DFT results

Y2GaAlN4 in C2/m by PET-OMat-S+D3(BJ) (machine-learned potential) -> shear modulus (Hill average) 75.45 GPa, Young's modulus (Hill average) 198.8 GPa, Poisson's ratio (Hill average) 0.318, longitudinal speed of sound in a polycrystal 6.905 km/s, transverse speed of sound in a polycrystal 3.569 km/s, elastic Debye temperature 525.7 K
Mg2Hg2S3Se in R3m by PET-OMat-S (machine-learned potential) -> shear modulus (Hill average) 16.61 GPa, Young's modulus (Hill average) 44.81 GPa, elastic constant C11 77.57 GPa, elastic constant C12 38.89 GPa, elastic constant C13 32.85 GPa, elastic constant C33 79.69 GPa
NbMo2Pt2Ga6 in Cm by PET-OMat-S (machine-learned potential) -> shear modulus (Hill average) 37.08 GPa, Young's modulus (Hill average) 101.8 GPa, Poisson's ratio (Hill average) 0.373, longitudinal speed of sound in a polycrystal 4.199 km/s, transverse speed of sound in a polycrystal 1.891 km/s, elastic Debye temperature 252.4 K
6H-SiC in P63mc by DFT-PBEsol -> shear modulus (Hill average) 186.1 GPa, Young's modulus (Hill average) 436.4 GPa, elastic constant C11 494.2 GPa, elastic constant C12 115.2 GPa, elastic constant C13 58.74 GPa [experiment: shear modulus = 194 GPa (6H, ceramic, representative of fully dense polycrystal), Young's modulus = 410 GPa (α (mainly 6H), ceramic, 99.3% dense, sintered with 3700 ppm B, minor graphite), C11 = 500 GPa (6H, 300 K, ultrasonic resonance), C12 = 92 GPa (6H, 300 K, ultrasonic resonance), C13 = 52 GPa (6H)]
PdNi2Si4 in R-3m by MACE-MPA-0 (machine-learned potential) -> shear modulus (Hill average) 57.06 GPa, Young's modulus (Hill average) 152.8 GPa, elastic constant C11 214.2 GPa, elastic constant C12 141.8 GPa, elastic constant C13 102.8 GPa, elastic constant C33 300.4 GPa
TiPt7 in P-6m2 by PET-OMat-S (machine-learned potential) -> shear modulus (Hill average) 62.42 GPa, Young's modulus (Hill average) 172.1 GPa, elastic constant C11 325.5 GPa, elastic constant C12 199.5 GPa, elastic constant C13 179.9 GPa, elastic constant C33 349.4 GPa
VMnCoGe in P4mm by MACE-MPA-0 (machine-learned potential) -> shear modulus (Hill average) 67.58 GPa, Young's modulus (Hill average) 178.4 GPa, elastic constant C11 209.3 GPa, elastic constant C12 152.8 GPa, elastic constant C13 122.9 GPa, elastic constant C33 273.2 GPa
RbBe4As3 in P4/mmm, on the lattice of CsBe4As3 by DFT-r2SCAN -> shear modulus (Hill average) 29.21 GPa, Young's modulus (Hill average) 70.39 GPa, elastic constant C11 129.0 GPa, elastic constant C12 2.72 GPa, elastic constant C13 11.75 GPa
Cu2Cr3VS8 in R-3m by SevenNet-0 (machine-learned potential) -> shear modulus (Hill average) 33.13 GPa, Young's modulus (Hill average) 89.10 GPa, elastic constant C11 144.5 GPa, elastic constant C12 74.76 GPa, elastic constant C13 71.55 GPa, elastic constant C33 136.6 GPa
ScRhCoSi2 in C2 by SevenNet-0 (machine-learned potential) -> shear modulus (Hill average) 44.92 GPa, Young's modulus (Hill average) 123.2 GPa, highest zone-centre vibration of the computed cell 472.6 cm⁻¹, energy relative to the I-4m2 order -14.25 meV/atom, Poisson's ratio (Hill average) 0.371, longitudinal speed of sound in a polycrystal 6.087 km/s
chalcopyrite CdSiAs2 in I-42d by DFT-r2SCAN -> shear modulus (Hill average) 34.71 GPa, Young's modulus (Hill average) 89.05 GPa, elastic constant C11 104.9 GPa, elastic constant C12 49.35 GPa, elastic constant C13 54.67 GPa
LaAu4In2 in I4/mmm by PET-MAD-S 1.6 (machine-learned potential) -> shear modulus (Hill average) 20.70 GPa, Young's modulus (Hill average) 57.67 GPa, elastic constant C11 149.3 GPa, elastic constant C12 78.21 GPa, elastic constant C13 57.93 GPa, elastic constant C33 128.5 GPa
Ir7Mn2 in P-31m by PET-OMat-S (machine-learned potential) (remark: not the ground state) -> shear modulus (Hill average) 168.9 GPa, Young's modulus (Hill average) 407.1 GPa, elastic constant C11 483.1 GPa, elastic constant C12 122.4 GPa, elastic constant C13 89.33 GPa, elastic constant C33 502.0 GPa
PbSnO3 in R-3 by DFT-r2SCAN -> shear modulus (Hill average) 23.01 GPa, Young's modulus (Hill average) 56.94 GPa, elastic constant C11 155.4 GPa, elastic constant C12 59.68 GPa, elastic constant C13 17.96 GPa
Mo3Pt2Cu3 in R32 by MACE-MPA-0 (machine-learned potential) -> shear modulus (Hill average) 69.08 GPa, Young's modulus (Hill average) 189.1 GPa, elastic constant C11 331.2 GPa, elastic constant C12 188.2 GPa, elastic constant C13 196.5 GPa, elastic constant C33 332.0 GPa
KLiPb2S3 in Cm by DFT-PBEsol -> shear modulus (Hill average) 7.21 GPa, Young's modulus (Hill average) 17.76 GPa, Poisson's ratio (Hill average) 0.232, longitudinal speed of sound in a polycrystal 2.181 km/s, transverse speed of sound in a polycrystal 1.289 km/s
Cd5BeSe4Te2 in P3m1 by SOGGA -> shear modulus (Hill average) 11.87 GPa, Young's modulus (Hill average) 33.01 GPa, elastic constant C11 60.25 GPa, elastic constant C12 43.18 GPa, elastic constant C13 38.86 GPa, elastic constant C33 94.44 GPa
LaPtSn2Si in I4mm by PET-OMat-S (machine-learned potential) -> shear modulus (Hill average) 32.11 GPa, Young's modulus (Hill average) 85.56 GPa, elastic constant C11 125.3 GPa, elastic constant C12 59.46 GPa, elastic constant C13 67.58 GPa, elastic constant C33 126.7 GPa
ordered CdSe0.2Te0.8 in I-4m2 by DFT-PBEsol -> shear modulus (Hill average) 14.28 GPa, Young's modulus (Hill average) 38.58 GPa, elastic constant C11 66.78 GPa, elastic constant C12 26.02 GPa, elastic constant C13 37.40 GPa
BaCaMn4P4 in Pm by PET-OMat-S (machine-learned potential) -> shear modulus (Hill average) 29.57 GPa, Young's modulus (Hill average) 75.61 GPa, Poisson's ratio (Hill average) 0.279, longitudinal speed of sound in a polycrystal 4.491 km/s, transverse speed of sound in a polycrystal 2.488 km/s, elastic Debye temperature 314.2 K
Ba2Mg6PbSi2 in Cm by SevenNet-l3i5 (machine-learned potential) -> shear modulus (Hill average) 14.98 GPa, Young's modulus (Hill average) 39.25 GPa, Poisson's ratio (Hill average) 0.310, longitudinal speed of sound in a polycrystal 3.851 km/s, transverse speed of sound in a polycrystal 2.022 km/s, elastic Debye temperature 221.3 K
Ta3Ag in Pm-3n by EAM (force field) -> shear modulus (Hill average) 51.94 GPa, Young's modulus (Hill average) 141.6 GPa, elastic constant C11 297.2 GPa, elastic constant C12 110.7 GPa, elastic constant C44 34.36 GPa, Poisson's ratio (Hill average) 0.363
Cd2HgSnTe4 in P1 by PET-OMat-S (machine-learned potential) -> shear modulus (Hill average) 10.87 GPa, Young's modulus (Hill average) 27.79 GPa, Poisson's ratio (Hill average) 0.278, longitudinal speed of sound in a polycrystal 2.391 km/s, transverse speed of sound in a polycrystal 1.326 km/s, elastic Debye temperature 133.9 K
chalcopyrite AgAlS2 by DFT-PBEsol -> shear modulus (Hill average) 21.15 GPa, Young's modulus (Hill average) 57.98 GPa, energy relative to the Ama2 structure -96.28 meV/atom, Poisson's ratio (Hill average) 0.370, longitudinal speed of sound in a polycrystal 5.073 km/s
CdGa2O4 in P-42m by DFT-PBEsol -> shear modulus (Hill average) 29.35 GPa, Young's modulus (Hill average) 79.88 GPa, elastic constant C11 112.7 GPa, elastic constant C12 98.21 GPa, elastic constant C13 72.41 GPa
ordered Ta0.5Nb0.5W3 in Cmmm by DFT-r2SCAN -> shear modulus (Hill average) 125.2 GPa, Young's modulus (Hill average) 327.7 GPa, Poisson's ratio (Hill average) 0.309, longitudinal speed of sound in a polycrystal 5.082 km/s, transverse speed of sound in a polycrystal 2.674 km/s, elastic Debye temperature 350.9 K
YCd2 in Cmcm by MACE-MPA-0 (machine-learned potential) -> shear modulus (Hill average) 21.40 GPa, Young's modulus (Hill average) 56.23 GPa, Poisson's ratio (Hill average) 0.314, longitudinal speed of sound in a polycrystal 3.345 km/s, transverse speed of sound in a polycrystal 1.743 km/s, elastic Debye temperature 199.5 K
CsK2TlCl4 in P2/m by PET-OMat-S (machine-learned potential) -> shear modulus (Hill average) 7.85 GPa, Young's modulus (Hill average) 20.08 GPa, Poisson's ratio (Hill average) 0.279, longitudinal speed of sound in a polycrystal 2.816 km/s, transverse speed of sound in a polycrystal 1.561 km/s, elastic Debye temperature 156.9 K
Y2Pb in P4/nmm by PET-MAD-S 1.6 (machine-learned potential) -> shear modulus (Hill average) 33.65 GPa, Young's modulus (Hill average) 84.67 GPa, elastic constant C11 90.49 GPa, elastic constant C12 45.85 GPa, elastic constant C13 28.70 GPa, elastic constant C33 141.5 GPa
AlSc6InN8 in C2/m by PET-OMat-S+D3(BJ) (machine-learned potential) -> shear modulus (Hill average) 144.6 GPa, Young's modulus (Hill average) 351.3 GPa, Poisson's ratio (Hill average) 0.215, longitudinal speed of sound in a polycrystal 9.014 km/s, transverse speed of sound in a polycrystal 5.433 km/s, elastic Debye temperature 802.0 K
Fe2PdB2 in P4/mbm by SevenNet-0 (machine-learned potential) (remark: doubtful: it relaxed to a cell whose proportions differ from the given one's by over 8%) -> shear modulus (Hill average) 43.69 GPa, Young's modulus (Hill average) 121.9 GPa, elastic constant C11 263.8 GPa, elastic constant C12 214.6 GPa, elastic constant C13 168.4 GPa, elastic constant C33 189.0 GPa
KVTe2O8 in C2/m by SevenNet-l3i5 (machine-learned potential) -> shear modulus (Hill average) 12.17 GPa, Young's modulus (Hill average) 30.32 GPa, Poisson's ratio (Hill average) 0.245, longitudinal speed of sound in a polycrystal 3.097 km/s, transverse speed of sound in a polycrystal 1.799 km/s, elastic Debye temperature 229.3 K